HfNF in Pmn21, #31 by PBE => ΔEf -2.4 eV per atom
HfSnO4 in Cmmm, #65 by r2SCAN => ΔEf -2.8 eV per atom
Na4Zn3HgAs4 in I-42m, #121 by r2SCAN+SOC (remark: doubtful: it includes the strain energy of another functional's geometry) => ΔEf -0.5 eV per atom
C11b NbSi2 by r2SCAN (remark: doubtful: it includes the strain energy of another functional's geometry) => ΔEf -0.4 eV per atom [experiment: NbSi2 (P6222): formation enthalpy = -138.2 kJ/mol]
TaGe2 in P6222, #180 by PET-MAD-S 1.6 (machine-learned potential) => ΔEf -0.2 eV per atom
CaMgTi4O8 in Amm2 by PBEsol (remark: doubtful: it includes the strain energy of another functional's geometry) => ΔEf -3.0 eV per atom
HfZrTi2O8 in I-4, #82 by r2SCAN (remark: doubtful: it includes the strain energy of another functional's geometry) => ΔEf -3.6 eV per atom
Te5Se in C2 by PBEsol+D3(BJ) (remark: doubtful: it relaxed to a cell whose proportions differ from the given one's by over 8%) => ΔEf 0.0 eV per atom
Te4Se5 in P1, #1 by revPBE (remark: doubtful: it includes the strain energy of another functional's geometry) => ΔEf 0.0 eV per atom
FeTi2P2Cl2 in Cm by PBEsol (remark: doubtful) => ΔEf -0.9 eV per atom
In2Sc4AlN7 in Imm2 by revPBE (remark: doubtful: it includes the strain energy of another functional's geometry) => ΔEf -1.2 eV per atom
Ti2HfCN2 in I4/mmm, #139 by PET-OMat-S (machine-learned potential) => ΔEf -1.5 eV per atom